[PBEsol] Ba₂BiTaO₆(010) (C2/m), t_film = 12.1 Å: mean nearest-neighbour distance = 2.128 Å, separation of the film's two opposite outermost atomic planes = 11.25 Å, minimum nearest-neighbour distance = 1.840 Å
[LDA] ordered W₀.₂Mo₀.₈(110) (I4/m), t_film = 4.9 Å: mean nearest-neighbour distance = 2.535 Å, separation of the film's two opposite outermost atomic planes = 3.537 Å, minimum nearest-neighbour distance = 2.521 Å
[PBE] ScAlO3 (C2/m), (100) surface, 12.5 Å film: mean nearest-neighbour distance = 1.842 Å, separation of the film's two opposite outermost atomic planes = 10.31 Å, minimum nearest-neighbour distance = 1.766 Å
[PBEsol] molybdenum diphosphide(010) (Cmc2₁), t_film = 5.6 Å: mean nearest-neighbour distance = 2.280 Å, separation of the film's two opposite outermost atomic planes = 4.543 Å, minimum nearest-neighbour distance = 2.197 Å
[PBEsol] ordered Sn₁.₅Ge₁.₅H, ultrathin sheet, F substituted for the outermost H atoms: mean nearest-neighbour distance = 2.206 Å, height difference Δz between the highest and lowest atoms = 12.96 Å, separation between a replacement atom and the closest atom in the rest of the thin film = 1.780 Å
[r²SCAN] HfSi₂C₃(110) (Cmc2₁), t_film = 9.9 Å: mean nearest-neighbour distance = 1.891 Å, separation of the film's two opposite outermost atomic planes = 8.413 Å, minimum nearest-neighbour distance = 1.775 Å
[PBE] elemental tantalum(110) (Im-3m), t_film = 18.8 Å: mean nearest-neighbour distance = 2.833 Å, separation of the film's two opposite outermost atomic planes = 16.24 Å, minimum nearest-neighbour distance = 2.794 Å
[r²SCAN] LiCuS(11-20) (P6₃/mmc), t_film = 7.8 Å: mean nearest-neighbour distance = 2.279 Å, separation of the film's two opposite outermost atomic planes = 6.611 Å, minimum nearest-neighbour distance = 2.155 Å
[PBEsol] ordered Hf₀.₅Ti₀.₅Si(11-20) (R-3m), t_film = 7.6 Å: mean nearest-neighbour distance = 2.545 Å, separation of the film's two opposite outermost atomic planes = 6.206 Å, minimum nearest-neighbour distance = 2.339 Å
[PBEsol] carborundum(100) (Ama2), t_film = 7.2 Å: mean nearest-neighbour distance = 1.720 Å, separation of the film's two opposite outermost atomic planes = 7.690 Å, minimum nearest-neighbour distance = 1.405 Å
[PBEsol] ScHf₂C₃(10-10) (P-3m1), t_film = 5.7 Å: mean nearest-neighbour distance = 2.115 Å, separation of the film's two opposite outermost atomic planes = 4.242 Å, minimum nearest-neighbour distance = 2.080 Å
[PBEsol] CaPbS₂(11-20) (R-3m), t_film = 6.1 Å: mean nearest-neighbour distance = 2.788 Å, separation of the film's two opposite outermost atomic planes = 3.957 Å, minimum nearest-neighbour distance = 2.758 Å
[r2SCAN+rVV10] 3R-MoTe2 (R3m), sheet, 2 layers: mean nearest-neighbour distance = 2.720 Å, height difference Δz between the highest and lowest atoms = 10.72 Å, average interlayer spacing = 7.137 Å
[PBE] anti-CdCl2-type yttrium hypocarbide(11-20), t_film = 5.4 Å: mean nearest-neighbour distance = 2.311 Å, separation of the film's two opposite outermost atomic planes = 3.576 Å, minimum nearest-neighbour distance = 2.276 Å
[PBEsol] bcc columbium(111), t_film = 12.3 Å: mean nearest-neighbour distance = 2.701 Å, separation of the film's two opposite outermost atomic planes = 10.62 Å, minimum nearest-neighbour distance = 2.541 Å
[PBEsol] VPtSi (F-43m), (110) surface, 8.2 Å film: mean nearest-neighbour distance = 2.440 Å, separation of the film's two opposite outermost atomic planes = 6.201 Å, minimum nearest-neighbour distance = 2.363 Å
[PBEsol] CaMnCoP₂(100) (I-4m2), t_film = 5.7 Å (remark: doubtful): mean nearest-neighbour distance = 2.319 Å, separation of the film's two opposite outermost atomic planes = 4.139 Å, minimum nearest-neighbour distance = 2.119 Å
[LDA] ordered SnSi₁.₅Ge₁.₅C(11-20) (R3m), t_film = 3.7 Å: mean nearest-neighbour distance = 2.093 Å, separation of the film's two opposite outermost atomic planes = 3.188 Å, minimum nearest-neighbour distance = 1.781 Å
[r²SCAN] calcium difluoride, (111) slab, ca. 9 Å thick, outermost fluorine exchanged for bromine: mean nearest-neighbour distance = 2.465 Å, height difference Δz between the highest and lowest atoms = 9.883 Å, separation between a replacement atom and the closest atom in the rest of the thin film = 2.831 Å
[LDA] cerium monotelluride(110) (Pm-3m), t_film = 5.3 Å: mean nearest-neighbour distance = 3.203 Å, separation of the film's two opposite outermost atomic planes = 2.919 Å, minimum nearest-neighbour distance = 3.203 Å
[PBE] BiCuSeO (P4/nmm), (100) surface, 4.0 Å film: mean nearest-neighbour distance = 2.245 Å, separation of the film's two opposite outermost atomic planes = 2.180 Å, minimum nearest-neighbour distance = 2.117 Å
[PBE] body-centered cubic molybdenum(111), t_film = 5.5 Å: mean nearest-neighbour distance = 2.526 Å, separation of the film's two opposite outermost atomic planes = 3.968 Å, minimum nearest-neighbour distance = 2.502 Å
[PBE+D3(BJ)] WMo₂SnTe₈ (Pm), ultrathin sheet, 2 monolayers: mean nearest-neighbour distance = 2.778 Å, height difference Δz between the highest and lowest atoms = 25.14 Å, average interlayer spacing = 13.87 Å
[PBE] ordered Ga₀.₈Al₀.₂P(100) (Imm2), t_film = 5.8 Å: mean nearest-neighbour distance = 2.359 Å, separation of the film's two opposite outermost atomic planes = 4.319 Å, minimum nearest-neighbour distance = 2.338 Å
[PBE] theta-aluminium oxide(110), t_film = 5.7 Å: mean nearest-neighbour distance = 1.776 Å, separation of the film's two opposite outermost atomic planes = 4.964 Å, minimum nearest-neighbour distance = 1.719 Å
[PBEsol] CdMnSeTe (R3m), (11-20) surface, 4.4 Å film (remark: not the ground state): mean nearest-neighbour distance = 2.534 Å, separation of the film's two opposite outermost atomic planes = 3.025 Å, minimum nearest-neighbour distance = 2.441 Å
[LDA] HfTi₂(110) (C2/m), t_film = 5.7 Å: mean nearest-neighbour distance = 2.667 Å, separation of the film's two opposite outermost atomic planes = 4.473 Å, minimum nearest-neighbour distance = 2.542 Å
[r²SCAN] layered lithium niobite(11-20), t_film = 5.7 Å: mean nearest-neighbour distance = 1.969 Å, separation of the film's two opposite outermost atomic planes = 4.263 Å, minimum nearest-neighbour distance = 1.948 Å
[PBEsol] FeCo₂Ni(100) (I-4m2), t_film = 3.5 Å: mean nearest-neighbour distance = 2.353 Å, separation of the film's two opposite outermost atomic planes = 1.930 Å, minimum nearest-neighbour distance = 2.342 Å
[PBE+D3(BJ)] 1T-tantalum disulphide, ultrathin sheet, 2 monolayers: mean nearest-neighbour distance = 2.467 Å, height difference Δz between the highest and lowest atoms = 8.887 Å, average interlayer spacing = 5.794 Å
[PBEsol] ordered ZnSe₀.₄Te₀.₆(11-20) (R3m), t_film = 6.3 Å: mean nearest-neighbour distance = 2.493 Å, separation of the film's two opposite outermost atomic planes = 4.740 Å, minimum nearest-neighbour distance = 2.379 Å
[r²SCAN] LiIn(110) (Pm-3m), t_film = 18.9 Å: mean nearest-neighbour distance = 2.962 Å, separation of the film's two opposite outermost atomic planes = 18.11 Å, minimum nearest-neighbour distance = 2.956 Å